Simulation summary

B₃Ba₂C₁₅ [P6₃/mmc, hexagonal], (0001)-oriented surface
functional: r2SCAN
work function φ: 2.15 eV

Cs2Nb3Se6 [P63/mcm], (0001) surface
functional: r2SCAN
work function φ: 1.26 eV

BaPt₅ [P6/mmm, hexagonal], (11-20)-oriented surface
functional: r2SCAN
work function φ: 4.23 eV

C₂In₂Ta₃ [P6₃/mmc, hexagonal], (0001)-oriented surface
functional: r2SCAN
work function φ: 4.06 eV

AgAlCu [P4/nmm, tetragonal], (0 0 1)-oriented surface
functional: r2SCAN
work function φ: 3.96 eV

La3Y3IrGa2 [P-62m], (10-10) surface
functional: PBEsol
work function φ: 2.67 eV

TaTc24Ge4 [I-43m], (100) surface
functional: r2SCAN
work function φ: 4.45 eV

Ir₃O₁₁Pb₃ [Pn-3, cubic], (1 1 1)-oriented surface
functional: r2SCAN
work function φ: 6.17 eV

Cu₄FeNi₁₅ [P4/n, tetragonal], (0 0 1)-oriented surface
functional: r2SCAN
work function φ: 4.55 eV

Ge₂SiVW₄ [I4/mcm, tetragonal], (3 2 1)-oriented surface
functional: r2SCAN
work function φ: 4.62 eV

CeB2 [P6/mmm], (10-11) surface
functional: r2SCAN
work function φ: 2.67 eV

Ti2TcFe [P4/mmm], (112) surface
functional: r2SCAN
work function φ: 3.82 eV

NiAs-type PtSn, (10-10)-oriented surface
functional: r2SCAN
work function φ: 4.45 eV

Au₃Y [Pmmn, orthorhombic], (0 0 1)-oriented surface
functional: r2SCAN
work function φ: 4.29 eV

palladium diarsenide [Pnnm, orthorhombic], (1 0 0)-oriented surface
functional: r2SCAN+rVV10
work function φ: 4.90 eV

Ag₆Pd₁₂Tl [R-3, rhombohedral], (0001)-oriented surface
functional: r2SCAN
work function φ: 4.92 eV

Ga₅Ho₃ [Cmcm, orthorhombic], (1 1 0)-oriented surface
functional: r2SCAN
work function φ: 4.05 eV

Hf2TiTa5Au2 [Pmma], (001) surface
functional: PBEsol
work function φ: 4.79 eV

AlFe₂NiPt₂ [P2/m, monoclinic], (1 0 -1)-oriented surface
functional: r2SCAN
work function φ: 4.45 eV

Pd₄Sn [R-3m, rhombohedral], (20-25)-oriented surface
functional: r2SCAN
work function φ: 4.80 eV

Al₃C [R-3m, rhombohedral], (10-14)-oriented surface
functional: r2SCAN
work function φ: 4.00 eV

Os₁₀Sc₅Ta₃Zr₂ [I4/mmm, tetragonal], (1 0 0)-oriented surface
functional: r2SCAN
work function φ: 4.41 eV

FeRhAl2 [I4/mmm], (101) surface
functional: r2SCAN
work function φ: 4.20 eV

Nb₆O₁₃Ra₄ [I4/mmm, tetragonal], (0 0 1)-oriented surface
functional: r2SCAN
work function φ: 2.14 eV

Rh₃Ta₄ [P6/mmm, hexagonal], (30-31)-oriented surface
functional: r2SCAN
work function φ: 4.17 eV

ditantalum nitride [P-3m1, trigonal], (01-12)-oriented surface
functional: r2SCAN
work function φ: 4.09 eV

BaIrSb2 [Cmcm], (131) surface
functional: r2SCAN
work function φ: 3.69 eV

MoPt₂ [Immm, orthorhombic], (0 0 1)-oriented surface
functional: r2SCAN
work function φ: 5.47 eV

B₂CTi₂ [R-3m, rhombohedral], (01-15)-oriented surface
functional: r2SCAN
work function φ: 4.39 eV

AlGe₂Si₃Zr₃ [Cmcm, orthorhombic], (1 2 0)-oriented surface
functional: r2SCAN
work function φ: 4.04 eV

Ag₂Ca₃Pd₁₅ [Cmmm, orthorhombic], (0 2 1)-oriented surface
functional: r2SCAN
work function φ: 4.15 eV

Ce₂Os₃Si [R-3m, rhombohedral], (11-23)-oriented surface
functional: r2SCAN
work function φ: 3.44 eV